When orthorhombic Mo2BC (#63) is calculated with r²SCAN+D3, the longitudinal speed of sound is 8.37 km/s, the transverse speed of sound is 4.82 km/s and the Debye temperature is 732 K. Measurements on it find a Debye temperature of 529 K (orthorhombic, calorimetric, counted per Mo atom only). When orthorhombic BaFe2Se3 (#62) is calculated with PBE+D3, the longitudinal speed of sound is 3.39 km/s, the transverse speed of sound is 1.88 km/s and the Debye temperature is 215 K. In experiments on it, the Debye temperature is 435 K (powder, from Debye-model fit to temperature dependence of 57Fe centre shift, Mössbauer centre shift).